Calculated properties

Compound & Space group & Case & Theory & Energy of substitution [eV] \\
\hline
SrGa2 & P6/mmm & Ba substituting for Sr, 1 in 8 & PET-MAD-S 1.6 (machine-learned potential) & 0.2 \\
NbMoSe$_3$Te & P3m1 & point defect $\mathrm{Sc_{Nb}}$, 1/4 substitution & rev-vdW-DF2 & -0.7 \\